Zr(OH)⁻ + Cl dissociation channel of electron attachment to an isolated ZrCl(OH) molecule
functional: r2SCAN-D4//ωB97X-D3(BJ)
remark: not checked against measurements; a ground state's spin is unsure
thermodynamic threshold energy at 0 K: 4.81 eV

2H-phase WSe₂ (P63/mmc) with 2.08% N-for-Se substitution (dopant concentration 6.7×10²⁰ cm⁻³), bulk layered crystal, periodic array of neutral dopants, at the undoped r2SCAN+rVV10 lattice, no spin-orbit coupling
functional: r2SCAN on r2SCAN+rVV10 geometries
remark: not checked against measurements; its carriers are neither clearly free nor bound; the valence band edge is ill-defined
energy of the lowest minority-spin VBM-derived level relative to the undoped VBM: -0.491 eV
VBM spectral weight in the lowest of its split levels (minority spin): 24 %
ΔE_VBM (doped − undoped, 2nd-lowest sublevel, minority spin): 0.229 eV
minority-spin spectral weight of the second-lowest level of the split valence band edge: 71 %

gaseous GaH(NMe3), name: hydrido(trimethylamine)gallium
functional: ωB97M-V//ωB97X-D3(BJ)
remark: not checked against measurements
VIE: 7.07 eV
first adiabatic ionization energy: 6.70 eV

gas-phase dissociative ionization e⁻ + ZnEt2(NMe3) → ZnEt2⁺ + NMe3 + 2 e⁻
functional: r2SCAN-D4//ωB97X-D3(BJ)
remark: not checked against measurements
thermodynamic threshold energy at 0 K: 8.26 eV

aqueous cleavage of the Si-O bond of Si(OH)-O at a bridgehead of the cage Si(OSiH2O)3SiH (a cluster model of SiO2) by HF, 3 further explicit waters, etchant at 1 mol/L, associative path
functional: PBE0-D3(BJ)/SMD//B3LYP-D4
remark: this method missed its lab check; the change with temperature is unreliable
log10 of the reaction rate per bond in 1/s from the Eyring equation at 80 °C with 1 M etchant: 2.1

substitutional O at one Te site next to a vacant Te site in the same Te plane of freestanding single-layer 2H-MoTe₂
functional: r2SCAN+rVV10
remark: such values missed their lab check
ε(-/2-) − Ev: 1.75 eV
Ec − ε(-/2-): -0.58 eV
charge-state transition energy E(-1/-2) on the absolute vacuum scale: -3.32 eV

a 6-atom Cu cluster on monolayer 1T-SnS2, lowest form found, unreacted with the surface
functional: GGA-PBEsol
remark: the same calculation in r2SCAN+rVV10 missed its lab check; a larger cell may hold a lower, longer shape; rests on an intact structure that is metastable against reacting with the surface
energy per atom to break the cluster up completely into isolated adatoms on the surface: -0.28 eV
reaction energy for cluster(N) → cluster(N−1) + isolated adatom, all adsorbed: -0.16 eV
ΔE per atom relative to bulk metal: 1.00 eV
binding energy per atom relative to free atoms (positive = bound): 3.08 eV
fragmentation energy into adsorbed clusters of 4 and 2 atoms: 0.42 eV

Pd + Sb system (two neutral atoms in free space), lowest electronic state found, spin-unrestricted
functional: scalar-relativistic r2SCAN
⟨S²⟩ at 1.4 Å: 3.76
⟨S²⟩ at 1.5 Å: 3.76
⟨S²⟩ at 1.6 Å: 3.76
⟨S²⟩ at 1.8 Å: 0.76
⟨S²⟩ at 2 Å: 0.76
⟨S²⟩ at 2.2 Å: 3.76

wurtzite-type AlN containing 8.33 at.% substitutional phosphorus on an anion basis, stress-free, Al48P4N44 cell, single domain
functional: GGA-PBEsol
remark: not checked against measurements
33 component of the piezoelectric stress tensor e: 1.60 C m⁻²
31 component of the piezoelectric stress tensor e: -0.53 C m⁻²
15 component of the piezoelectric stress tensor e: -0.31 C m⁻²
e31,f: -1.00 C m⁻²

clean cubic TaN(100) in a distorted geometry, surface Ta atom (bonded to 5 N, and to Cl of the adsorbate; 0.6 Å below the adsorbate-free surface's top heavy atom; one of 2 alike) beside intact adsorbed AlCl3, coverage 0.65 per nm²
functional: r2SCAN ΔSCF on r2SCAN+rVV10 geometries
remark: its lab check passed, but had no case like this; the thin slab distorts; the surface is metastable, as it has a lower form; the slab is probably too thin, so it may be 0.4 eV off; its calibration, in a metal, may not carry over
Ta 4f7/2 binding energy (referenced to the Fermi level, calibrated to one measured line): 23.91 eV

amorphous Al2O3 with 7.2 OH per nm², O atom (bonded to C, and to Al of the surface) of intact adsorbed benzaldehyde, coverage 0.90 per nm²
functional: r2SCAN ΔSCF on r2SCAN+rVV10 geometries
remark: not checked against measurements; one small patch, and a learned potential made the glass; the surface is metastable, as it has a lower form
initial-state part of the O 1s shift (relative to O bonded to C in gaseous benzaldehyde): 1.55 eV

amorphous In-Ga-Zn oxide (In:Ga:Zn = 1:2:1), Ga atom (bonded to 4 O; 2.35 Å from the defect) at an O vacancy holding two H (charge +2; as one H on metal and a hydroxyl; the missing O was bonded to 1 Ga and 3 Zn; nearest metals Zn at 1.8 Å, Zn at 1.9 Å, Zn at 2.1 Å, Ga at 2.4 Å and In at 3.4 Å)
functional: LAK on r2SCAN geometries
remark: such values missed their lab check; a learned potential made the glass
gallium-71 quadrupolar coupling C_Q: 12.8 MHz